Q: What does r2SCAN on r2SCAN+rVV10 geometries give for a surface Rh atom (bonded to 9 Rh, and to Cl and Ti of the adsorbate; 0.1 Å above the adsorbate-free surface's top heavy atom; one of 2 alike) beside the adsorbed product of the step TiCl4 → TiCl3* + Cl* on bare Rh(111) (coverage 1.01 per nm²) (remark: the product may have lower forms)?
A: The Bader atomic charge q(Rh) in the electronic ground state is 0.01 e and the Bader charge on Rh in the core-hole state, including the charge of the hole is -0.10 e.